B hopping between interstitial positions in hexagonal V2AlC in P63/mmc (highest saddle point along the three-dimensional migration path, B adjacent to 2 C and 2 V) was studied in DFT (r2SCAN), where its lower local-mode energy ħω_⊥ of boron transverse to the path (frozen host) equals 119 meV and its energy ħω of the higher of the two B modes transverse to the diffusion path (frozen lattice) equals 141 meV.